First-principles data

pliniusite (Ca5V3O12F) | r2SCAN shifted to the HSE06 gap | energy at which direct absorption first reaches 1 per micrometre 5.58 eV | calculated absorption onset energy minus bandgap 0.03 eV | energy at which direct absorption first reaches 10 per micrometre 5.66 eV | absorption coefficient at 589 nm from direct transitions 0.00 per μm | maximum theoretical PV efficiency for a 0.5-micrometer-thick absorber (direct absorption only) 0.0 %
Rb3NiO3 (C2/m) | r2SCAN+U shifted to the HSE06 gap | energy at which direct absorption first reaches 1 per micrometre 3.15 eV | calculated absorption onset energy minus bandgap 0.32 eV | energy at which direct absorption first reaches 10 per micrometre 3.47 eV | absorption coefficient at 589 nm from direct transitions 0.00 per μm | maximum theoretical PV efficiency for a 0.5-micrometer-thick absorber (direct absorption only) 3.5 %
Li2Al2Te3Se (C2) | r2SCAN+rVV10 shifted to the HSE06 gap | energy at which direct absorption first reaches 1 per micrometre 3.71 eV | calculated absorption onset energy minus bandgap 0.58 eV | energy at which direct absorption first reaches 10 per micrometre 3.90 eV | absorption coefficient at 589 nm from direct transitions 0.00 per μm | maximum theoretical PV efficiency for a 0.5-micrometer-thick absorber (direct absorption only) 0.9 %
CaNi3(P2O7)2 (P21/c) | r2SCAN+U shifted to the HSE06 gap | energy at which direct absorption first reaches 1 per micrometre 5.72 eV | calculated absorption onset energy minus bandgap 0.16 eV | energy at which direct absorption first reaches 10 per micrometre 6.65 eV | absorption coefficient at 589 nm from direct transitions 0.00 per μm | maximum theoretical PV efficiency for a 0.5-micrometer-thick absorber (direct absorption only) 0.0 %
RbSiH5 (Ima2) | r2SCAN shifted to the HSE06 gap | energy at which direct absorption first reaches 1 per micrometre 3.72 eV | calculated absorption onset energy minus bandgap 0.40 eV | energy at which direct absorption first reaches 10 per micrometre 4.46 eV | absorption coefficient at 589 nm from direct transitions 0.00 per μm | maximum theoretical PV efficiency for a 0.5-micrometer-thick absorber (direct absorption only) 0.4 %
Mn(H2SO4)2(HSO4)2 (P21/c) | r2SCAN+U+rVV10 shifted to the HSE06 gap | energy at which direct absorption first reaches 1 per micrometre 8.15 eV | calculated absorption onset energy minus bandgap 1.66 eV | energy at which direct absorption first reaches 10 per micrometre 8.38 eV | absorption coefficient at 589 nm from direct transitions 0.00 per μm | maximum theoretical PV efficiency for a 0.5-micrometer-thick absorber (direct absorption only) 0.0 %
TlZnP3O9 (Pbcm) | r2SCAN shifted to the HSE06 gap | energy at which direct absorption first reaches 1 per micrometre 5.72 eV | calculated absorption onset energy minus bandgap 0.02 eV | energy at which direct absorption first reaches 10 per micrometre 6.18 eV | absorption coefficient at 589 nm from direct transitions 0.00 per μm | maximum theoretical PV efficiency for a 0.5-micrometer-thick absorber (direct absorption only) 0.0 %
RbTl2Sn2Cl7 (Imm2) | r2SCAN+rVV10 shifted to the HSE06 gap | energy at which direct absorption first reaches 1 per micrometre 2.89 eV | calculated absorption onset energy minus bandgap 0.03 eV | energy at which direct absorption first reaches 10 per micrometre 3.13 eV | absorption coefficient at 589 nm from direct transitions 0.00 per μm | maximum theoretical PV efficiency for a 0.5-micrometer-thick absorber (direct absorption only) 5.8 %
C15H17N3O4S (P21) | r2SCAN+rVV10 shifted to the HSE06 gap | energy at which direct absorption first reaches 1 per micrometre 3.91 eV | calculated absorption onset energy minus bandgap 0.01 eV | energy at which direct absorption first reaches 10 per micrometre 5.16 eV | absorption coefficient at 589 nm from direct transitions 0.00 per μm | maximum theoretical PV efficiency for a 0.5-micrometer-thick absorber (direct absorption only) 0.1 %
TiNbSbO6 (P-1) | r2SCAN shifted to the HSE06 gap | energy at which direct absorption first reaches 1 per micrometre 3.47 eV | calculated absorption onset energy minus bandgap 0.03 eV | energy at which direct absorption first reaches 10 per micrometre 3.95 eV | absorption coefficient at 589 nm from direct transitions 0.00 per μm | maximum theoretical PV efficiency for a 0.5-micrometer-thick absorber (direct absorption only) 1.4 %
AcP3N6 (Ibam) | r2SCAN shifted to the HSE06 gap | energy at which direct absorption first reaches 1 per micrometre 3.94 eV | calculated absorption onset energy minus bandgap 1.14 eV | energy at which direct absorption first reaches 10 per micrometre 4.78 eV | absorption coefficient at 589 nm from direct transitions 0.00 per μm | maximum theoretical PV efficiency for a 0.5-micrometer-thick absorber (direct absorption only) 1.2 %
SrMgCoF6 (P-31c) | r2SCAN+U shifted to the HSE06 gap | energy at which direct absorption first reaches 1 per micrometre 7.89 eV | calculated absorption onset energy minus bandgap 2.66 eV | energy at which direct absorption first reaches 10 per micrometre 9.04 eV | absorption coefficient at 589 nm from direct transitions 0.00 per μm | maximum theoretical PV efficiency for a 0.5-micrometer-thick absorber (direct absorption only) 0.0 %
Tl3IrF6 (Immm) | r2SCAN shifted to the HSE06 gap + SOC | energy at which direct absorption first reaches 1 per micrometre 2.92 eV | calculated absorption onset energy minus bandgap 0.11 eV | energy at which direct absorption first reaches 10 per micrometre 5.71 eV | absorption coefficient at 589 nm from direct transitions 0.00 per μm | maximum theoretical PV efficiency for a 0.5-micrometer-thick absorber (direct absorption only) 5.3 %
MgFe2O4 (Imma) | r2SCAN+U shifted to the HSE06 gap | energy at which direct absorption first reaches 1 per micrometre 3.30 eV | calculated absorption onset energy minus bandgap 0.58 eV | energy at which direct absorption first reaches 10 per micrometre 3.88 eV | absorption coefficient at 589 nm from direct transitions 0.00 per μm | maximum theoretical PV efficiency for a 0.5-micrometer-thick absorber (direct absorption only) 1.9 %
C18H15Cl2N3O2 (P-1) | r2SCAN+rVV10 shifted to the HSE06 gap | energy at which direct absorption first reaches 1 per micrometre 4.15 eV | calculated absorption onset energy minus bandgap 0.04 eV | energy at which direct absorption first reaches 10 per micrometre 4.17 eV | absorption coefficient at 589 nm from direct transitions 0.00 per μm | maximum theoretical PV efficiency for a 0.5-micrometer-thick absorber (direct absorption only) 0.0 %
TlZnAsO4 (P21) | r2SCAN shifted to the HSE06 gap | energy at which direct absorption first reaches 1 per micrometre 4.74 eV | calculated absorption onset energy minus bandgap 0.12 eV | energy at which direct absorption first reaches 10 per micrometre 4.91 eV | absorption coefficient at 589 nm from direct transitions 0.00 per μm | maximum theoretical PV efficiency for a 0.5-micrometer-thick absorber (direct absorption only) 0.0 %
nitronium nitrate (N2O5) | r2SCAN+rVV10 shifted to the HSE06 gap | energy at which direct absorption first reaches 1 per micrometre 3.50 eV | calculated absorption onset energy minus bandgap 0.33 eV | energy at which direct absorption first reaches 10 per micrometre 3.61 eV | absorption coefficient at 589 nm from direct transitions 0.00 per μm | maximum theoretical PV efficiency for a 0.5-micrometer-thick absorber (direct absorption only) 1.2 %
C15H10Br2O (P-1) | r2SCAN+rVV10 shifted to the HSE06 gap | energy at which direct absorption first reaches 1 per micrometre 4.81 eV | calculated absorption onset energy minus bandgap 0.05 eV | energy at which direct absorption first reaches 10 per micrometre 4.87 eV | absorption coefficient at 589 nm from direct transitions 0.00 per μm | maximum theoretical PV efficiency for a 0.5-micrometer-thick absorber (direct absorption only) 0.0 %
NaCr(SeO4)2 (C2/m) | r2SCAN shifted to the HSE06 gap | energy at which direct absorption first reaches 1 per micrometre 4.95 eV | calculated absorption onset energy minus bandgap 0.36 eV | energy at which direct absorption first reaches 10 per micrometre 6.08 eV | absorption coefficient at 589 nm from direct transitions 0.00 per μm | maximum theoretical PV efficiency for a 0.5-micrometer-thick absorber (direct absorption only) 0.0 %
Rb2ZrSi2O7 (P21/m) | r2SCAN shifted to the HSE06 gap | energy at which direct absorption first reaches 1 per micrometre 6.61 eV | calculated absorption onset energy minus bandgap 0.33 eV | energy at which direct absorption first reaches 10 per micrometre 6.91 eV | absorption coefficient at 589 nm from direct transitions 0.00 per μm | maximum theoretical PV efficiency for a 0.5-micrometer-thick absorber (direct absorption only) 0.0 %
K2Zn2O3 (C2/m) | r2SCAN shifted to the HSE06 gap | energy at which direct absorption first reaches 1 per micrometre 3.15 eV | calculated absorption onset energy minus bandgap 0.05 eV | energy at which direct absorption first reaches 10 per micrometre 4.14 eV | absorption coefficient at 589 nm from direct transitions 0.00 per μm | maximum theoretical PV efficiency for a 0.5-micrometer-thick absorber (direct absorption only) 3.0 %
GeOSe (P21/c) | r2SCAN+rVV10 shifted to the HSE06 gap | energy at which direct absorption first reaches 1 per micrometre 3.30 eV | calculated absorption onset energy minus bandgap 0.32 eV | energy at which direct absorption first reaches 10 per micrometre 3.85 eV | absorption coefficient at 589 nm from direct transitions 0.00 per μm | maximum theoretical PV efficiency for a 0.5-micrometer-thick absorber (direct absorption only) 2.5 %
C8H10F2N6O3 (P-1) | r2SCAN+rVV10 shifted to the HSE06 gap | energy at which direct absorption first reaches 1 per micrometre 4.10 eV | calculated absorption onset energy minus bandgap 0.14 eV | energy at which direct absorption first reaches 10 per micrometre 4.23 eV | absorption coefficient at 589 nm from direct transitions 0.00 per μm | maximum theoretical PV efficiency for a 0.5-micrometer-thick absorber (direct absorption only) 0.0 %
ZnInF5 (C2/c) | r2SCAN shifted to the HSE06 gap | energy at which direct absorption first reaches 1 per micrometre 6.61 eV | calculated absorption onset energy minus bandgap 1.06 eV | energy at which direct absorption first reaches 10 per micrometre 7.42 eV | absorption coefficient at 589 nm from direct transitions 0.00 per μm | maximum theoretical PV efficiency for a 0.5-micrometer-thick absorber (direct absorption only) 0.0 %
C12H18N8O6 (P-1) | r2SCAN+rVV10 shifted to the HSE06 gap | energy at which direct absorption first reaches 1 per micrometre 3.99 eV | calculated absorption onset energy minus bandgap 0.01 eV | energy at which direct absorption first reaches 10 per micrometre 4.04 eV | absorption coefficient at 589 nm from direct transitions 0.00 per μm | maximum theoretical PV efficiency for a 0.5-micrometer-thick absorber (direct absorption only) 0.0 %
BaHo2NiO5 (Immm) | r2SCAN+U shifted to the HSE06 gap (remark: 4f levels left out) | energy at which direct absorption first reaches 1 per micrometre 4.58 eV | calculated absorption onset energy minus bandgap 0.93 eV | energy at which direct absorption first reaches 10 per micrometre 5.06 eV | absorption coefficient at 589 nm from direct transitions 0.00 per μm | maximum theoretical PV efficiency for a 0.5-micrometer-thick absorber (direct absorption only) 0.0 %
CsRbBeBr4 (P21/m) | r2SCAN+rVV10 shifted to the HSE06 gap | energy at which direct absorption first reaches 1 per micrometre 6.11 eV | calculated absorption onset energy minus bandgap 0.25 eV | energy at which direct absorption first reaches 10 per micrometre 6.80 eV | absorption coefficient at 589 nm from direct transitions 0.00 per μm | maximum theoretical PV efficiency for a 0.5-micrometer-thick absorber (direct absorption only) 0.0 %
PbTiO3 (C2/c) | r2SCAN shifted to the HSE06 gap | energy at which direct absorption first reaches 1 per micrometre 4.02 eV | calculated absorption onset energy minus bandgap 0.17 eV | energy at which direct absorption first reaches 10 per micrometre 4.24 eV | absorption coefficient at 589 nm from direct transitions 0.00 per μm | maximum theoretical PV efficiency for a 0.5-micrometer-thick absorber (direct absorption only) 0.0 %
Hg2WO4 (C2/c) | r2SCAN shifted to the HSE06 gap | energy at which direct absorption first reaches 1 per micrometre 2.97 eV | calculated absorption onset energy minus bandgap 0.17 eV | energy at which direct absorption first reaches 10 per micrometre 3.43 eV | absorption coefficient at 589 nm from direct transitions 0.00 per μm | maximum theoretical PV efficiency for a 0.5-micrometer-thick absorber (direct absorption only) 4.6 %
K2Co2PdO6 (C2/m) | r2SCAN+U shifted to the HSE06 gap | energy at which direct absorption first reaches 1 per micrometre 3.62 eV | calculated absorption onset energy minus bandgap 0.13 eV | energy at which direct absorption first reaches 10 per micrometre 3.70 eV | absorption coefficient at 589 nm from direct transitions 0.00 per μm | maximum theoretical PV efficiency for a 0.5-micrometer-thick absorber (direct absorption only) 0.8 %
TiSnF6 (P2/c) | r2SCAN+rVV10 shifted to the HSE06 gap | energy at which direct absorption first reaches 1 per micrometre 4.42 eV | calculated absorption onset energy minus bandgap 0.10 eV | energy at which direct absorption first reaches 10 per micrometre 4.60 eV | absorption coefficient at 589 nm from direct transitions 0.00 per μm | maximum theoretical PV efficiency for a 0.5-micrometer-thick absorber (direct absorption only) 0.0 %
C2H3ClOS (Pnma) | r2SCAN+rVV10 shifted to the HSE06 gap | energy at which direct absorption first reaches 1 per micrometre 5.10 eV | calculated absorption onset energy minus bandgap 0.01 eV | energy at which direct absorption first reaches 10 per micrometre 5.12 eV | absorption coefficient at 589 nm from direct transitions 0.00 per μm | maximum theoretical PV efficiency for a 0.5-micrometer-thick absorber (direct absorption only) 0.0 %